Calculated properties

1. loss of one H atom from adsorbed CNH2 to the Cu(111) surface, leaving CNH* and H*: optB88-vdW//rev-vdW-DF2 (remark: not checked against measurements) reaction energy relative to isolated adsorbed species, without coadsorbate interactions 0.09 eV
2. single Na atom on free-standing ML 1T-SnS2 with a top-bottom S vacancy pair at the shortest possible separation, transition state for permeation through the layer: r²SCAN+rVV10 E_def(sheet) 1.70 eV
3. low quartz (silicon(IV) oxide), H_i-Hf_Si, total magnetic moment 1 μB for q = 0 and 0 μB for q = -1, metastable configuration at q = 0: DD-r²SCAN (remark: one charge is never the lowest (negative U); one vibration describes it poorly; such values missed their lab check) Huang–Rhys factor in charge state 0, starting from the geometry of charge state -1 74, accepting-mode phonon energy ħΩ for charge state 0, along the 0/-1 configuration coordinate 24 meV, Huang–Rhys factor in charge state -1, starting from the geometry of charge state 0 56, accepting-mode phonon energy ħΩ for charge state -1, along the 0/-1 configuration coordinate 55 meV, PL band width W(0 K) for electron capture by the 0 state 0.62 eV, 0 K emission peak width (FWHM) for capture of a VBM hole by the -1 charge state 0.67 eV
4. amorphous indium gallium zinc oxide with an atomic ratio of In:Ga:Zn = 5:1:3, In atom (bonded to 6 O; 3.89 Å from the defect) at an O vacancy (charge +2; the missing O was bonded to 1 Ga and 2 Zn; nearest metals Zn at 2.4 Å, Zn at 2.5 Å, Ga at 2.7 Å, In at 2.9 Å and Ga at 3.4 Å): HSE06 on r²SCAN geometries (remark: such values missed their lab check, which had only other elements; a learned potential made the glass; the sign means little, as η is near 1) C_Q(¹¹⁵In) -139 MHz
5. amorphous HfO2 surface bearing 6.7 OH groups per nm², HfCl4 adsorbed on a full inhibitor layer of acetic acid (bound by AcOH + OH* → C2H3O2* + H2O; 6.7 per nm²), 1.19 nm² surface unit cell: ωB97M-V//r²SCAN+rVV10 (remark: not checked against measurements; one patch of a glass that a learned potential made) molecular adsorption energy (negative if bound) -1.66 eV
6. surface reaction Rh(acac)3(ads) → Rh(acac)2(ads) + acac(ads) on Rh(111) at an initial Si coverage of 10.2 nm⁻², 1.57 nm² cell, acac: acetylacetonate: RPBE//rev-vdW-DF2 (remark: the saddle is mainly another motion than the bond's breaking; the clean surface's value is doubtful) difference in gas-referenced transition-state energy between the covered and clean surfaces (covered − clean) -1.71 eV
7. the aqueous cleavage of the Si-N bond of Si(NH2)2(OH)-N(SiH3)2 (a cluster model of silicon nitride) by water (helped by H3PO4), 3 further explicit waters, etchant at 1 mol/L, associative path: ωB97M-V/SMD//B3LYP-D4 (remark: this method missed its lab check) electronic energy change on forming the reactant complex from the isolated reactants -71.8 kJ/mol, electronic energy of the first transition state (Si-O bond formation) relative to the separated reactants -76.9 kJ/mol, electronic energy of intermediate 1 (adduct) referenced to the infinitely separated reactants -109.0 kJ/mol, electronic energy of the second transition state (hydrogen transfer) with respect to the isolated reactants -89.6 kJ/mol, electronic energy ΔE of intermediate 2 (adduct) referenced to the free reactants -134.1 kJ/mol, ΔE‡_elec (separated reactants → TS3, Si–O bond formation) -119.4 kJ/mol
8. α-trisilicon tetranitride (space group P31c), Zn_i defect: r²SCAN with HSE06 band edges (remark: a lower state may be missing; the host's gap may be too narrow) (+/2+) defect level above the top of the valence band 2.75 eV, (+/2+) defect level below the bottom of the conduction band 3.39 eV, (0/+) defect level above the top of the valence band 3.48 eV, donor ionization energy (0/+) 2.65 eV
9. gas-phase ligand exchange RhCp(CO)2 + Al(CH3)3 → Rh(CH3)(CO)2 + Al(CH3)2Cp: transition-state theory with Eckart tunneling on ωB97M-V//ωB97X-D3(BJ) (remark: not checked against measurements; in ωB97M-V at 300 °C it's limited by the products' separation, so only an upper bound; part of the path wasn't followed, so the barrier may be higher) log10 of the per-collision reaction probability at 100 °C in the high-pressure limit -19.9, log10 of the per-collision reaction probability at 200 °C in the high-pressure limit -15.5, log10 of the per-collision reaction probability at 300 °C in the high-pressure limit -12.7, log10 of the per-collision reaction probability at 400 °C in the high-pressure limit -11.2
10. bare SnO2 rutile (110), etch step CHF3(g) → CF2 (near the surface, with no covalent bond to it) + F (on 1 Sn) + H (on 1 O) (CHF3 breaking its C-F bond), 1.29 nm² supercell: transition-state theory on r²SCAN+rVV10 (remark: not checked against measurements; sensitive to the slab's thickness) log10(r/s⁻¹) for barrier crossing per vacant site from the gas at 1 Torr and 250 °C 3.3, log10(r/s⁻¹) for barrier crossing per vacant site from the gas at 1 Torr and 600 °C 3.0, common logarithm of the rate coefficient in s⁻¹ for crossing the barrier from the adsorbed state at 25 °C 3.3, common logarithm of the rate coefficient in s⁻¹ for crossing the barrier from the adsorbed state at 250 °C 7.4, common logarithm of the rate coefficient in s⁻¹ for crossing the barrier from the adsorbed state at 600 °C 9.7
11. reaction Cu(acac)2* → Cu(acac)* + acac* on Al-terminated θ-CuAl2(001) precovered with 5.5 C2H5 per nm², 1.83 nm² cell, acac: acetylacetonate: harmonic transition-state theory on RPBE//rev-vdW-DF2 (remark: the surface itself rearranges; the layer rearranges into a higher form than its reference, and a lower one may exist; getting through the layer probably has a higher barrier; may be too fast, as any rise to the separated fragments isn't counted) log₁₀ of the reaction probability per gas-surface collision at 300 °C, without blocking by the layer -38.9
12. the reaction SiCl2I2* → SiCl2I* + I* on Si-terminated CoSi2(111): r²SCAN+rVV10//rev-vdW-DF2 (remark: not checked against measurements) reaction energy relative to isolated adsorbed species, without coadsorbate interactions -1.61 eV
13. gaseous Ru(allyl)2(cod), name: bis(allyl)(1,5-cyclooctadiene)ruthenium: ωB97X-D3(BJ) minimum Ru–C distance between central atom and ligand 2.169 Å, longest Ru–C distance from the central atom to a ligand 2.237 Å, allyl-Ru-allyl angle 107 degrees, allyl-Ru-cod angle 127 degrees
14. NiSi (space group Pnma), free-standing 1.17 nm thick (010) film, 7 atomic layers, with 3.5 H atoms/nm² adsorbed in an ordered layer on the top face: r²SCAN (remark: this method missed its lab check on elements' work functions) electron work function W, mean of the top and bottom sides 4.79 eV
15. AlN (space group P63mc), ordered alloy with Fe on 1 of 8 Al sites, wurtzite structure, neutral Al7FeN8 cell of symmetry P3m1, in shear on (10-10) along [-12-10], other stresses relaxed: r²SCAN (remark: not checked against measurements; earlier instabilities weren't tested) ideal shear strength τ_max (first peak of true stress vs. strain) 18.3 GPa, engineering shear strain at peak shear stress 22.9 %, Δτ_ideal/τ_ideal(pure host) -8.0 %
16. loss of one H atom from adsorbed HCHO to the Pt(111) surface, leaving HCO* and H*: RPBE//rev-vdW-DF2 energy of the activated complex relative to the reactant in the gas phase 0.25 eV
17. Nb_Mo in free-standing monolayer 2H-MoS2: HSE06 (remark: such sites, shapes and spins missed their lab check) nearest-neighbour Nb–S distance in charge state -1 2.43 Å, net Bader charge of Nb in the -1 charge state 1.71 e
18. one Nb atom on free-standing graphene with a divacancy whose 4 rim atoms each carry one H: HSE06+rVV10 on r²SCAN+rVV10 geometries (remark: the same calculation in r2SCAN+rVV10 missed its lab check) saddle-point energy for permeation relative to the free atom -1.74 eV, transition-state energy for passing through the sheet, relative to an adatom on the pristine sheet -0.54 eV
19. amorphous indium gallium zinc oxide with an atomic ratio of In:Ga:Zn = 2:1:2, Ga atom (bonded to 5 O at 1.81 to 2.13 Å), sample 2, generated by quenching, no defect introduced: r²SCAN (remark: such values missed their lab check; a learned potential made the glass) ⁷¹Ga NMR quadrupolar coupling parameter C_Q 24.0 MHz, quadrupole asymmetry parameter η 0.88
20. MoCl2 on Si-terminated Mo5Si3(110): r²SCAN+rVV10//rev-vdW-DF2 (remark: the same calculation in rev-vdW-DF2 missed its lab check) formation energy relative to Mo(s), HCl(g) and H2(g) -2.70 eV
21. amorphous hydrogenated silicon carbonitride (a-SiCN:H) containing 39 at.% hydrogen (Si36N22C28H54 model), one NH3 molecule, transition state at the bottleneck of one cell, ring of 12 Si, 5 C and 7 N atoms, centered 1.38 Å from the nearest atom of the unperturbed glass, shortest contact H–H 1.83 Å: r²SCAN+rVV10 (remark: the glass is a bond-switching model; a lower path may be missing) Bader charge q_mol of the molecule 0.00 e, longest molecular bond length 1.018 Å, largest shift in position of a host atom 1.14 Å, glass strain energy 0.75 eV
22. amorphous indium gallium zinc oxide with an atomic ratio of In:Ga:Zn = 10:1:1, O atom (bonded to 2 In and 1 Ga; 1.75 Å from the defect) at interstitial H (charge +1; as a hydroxyl; nearest metals Ga at 2.4 Å, In at 2.6 Å, In at 2.9 Å, In at 3.1 Å and In at 3.3 Å): r²SCAN (remark: such values missed their lab check; a learned potential made the glass; includes a lasting rearrangement of the glass; the sign means little, as η is near 1) nuclear quadrupole coupling constant C_Q of ¹⁷O -3.06 MHz, quadrupole asymmetry parameter η 0.92
23. V_O near the a-Al2O3/a-InGaZn4O7 interface, 0.1 Å from interface 1 in a-Al2O3, coordinated by 2 Al and 2 Zn: HISS (remark: one site in one model; a metastable level in HSE06; not converged with the cell's size; the same calculation in HSE06 missed its lab check) Fermi level above the amorphous InGaZn4O7 VBM at which charge states +1 and 0 have equal formation energy 2.85 eV
24. RhSi (space group Pnma), free-standing 0.58 nm diameter [010] nanowire, 6 atoms per repeat, as Rh3Si3, 300 K, current along the wire: RPBE on rescaled r²SCAN geometries (remark: not checked against measurements) ballistic conductance Gb 1.98 G₀, specific ballistic conductance Gb/A 0.566 ×10¹⁵ S/m², (G_bal/A)/(G_bal/A)_bulk 1.55, electrical conductivity normalized to the bulk value for the same constant relaxation time 1.04